Simulation summary

* hexagonal LiSnN [P6₃mc]: HSE06 calculated least direct gap 2.08 eV
* tetragonal sodium magnesium orthophosphate (NaMgPO₄) [I-4]: r2SCAN calculated least direct gap 5.50 eV